- B2 NiGa in Pm-3m, substitutional Si impurity at the Ga site, 1 of 16 replaced: DFT (PBE) density of electronic states g(E) within roughly 0.4 eV on either side of the Fermi level 0.458 states/eV per atom
- NbMoSe3Te in P3m1, Fe substituting for Nb, 1 in 4: DFT-LDA density of electronic states g(E) within roughly 0.4 eV on either side of the Fermi level 0.280 states/eV per atom
- monoclinic Cr5Te8 in C2/m, neutral interstitial Cr, 26-atom supercell, Te-rich conditions: DFT (PBEsol) formation energy E_f 0.95 eV
- (100)-oriented C49 hafnium disilicide surface, 5.5 Å thin film: MACE-MPA-0 (machine-learned potential) specific surface energy 2.09 J/m²
- In2GaP3 in P3m1, neutral antisite In on the Ga sublattice, 24 atoms per supercell: HSE06@PBE calculated largest gap near E_F 1.477 eV, calculated energy gap between occupied and unoccupied states 1.477 eV
- SrSn2As2 in R-3m, under +1.6% of biaxial strain in the (0001) plane: r2SCAN+rVV10 calculated energy gap between occupied and unoccupied states 0.000 eV
- (001)-oriented Ga2Al2SiO8 surface in C2/m, 22.4 Å thin film: r2SCAN+D4 specific surface energy 1.94 J/m²
- HfMoSe3Te in P3m1, neutral O interstitial, 24-atom cell: DFT (PBE) density of electronic states g(E) within roughly 0.4 eV on either side of the Fermi level 0.243 states/eV per atom